When gaseous Zr(NMe2)3(SMe)⁺ (doublet, cation of: tris(dimethylamido)(methanethiolato)zirconium) is calculated with ωB97X-D3(BJ), the Hirshfeld atomic charge of Zr is 0.64 e, the lowest charge on any dimethylamino ligand from Hirshfeld population analysis is 0.00 e, the most positive Hirshfeld (stockholder) charge on a coordinated N(CH₃)₂ group is 0.40 e, the q_Hirshfeld(SMe) is -0.05 e, the Hirshfeld spin on Zr is -0.01 and the minimum Hirshfeld-partitioned net spin population of an N(CH₃)₂ ligand is 0.00.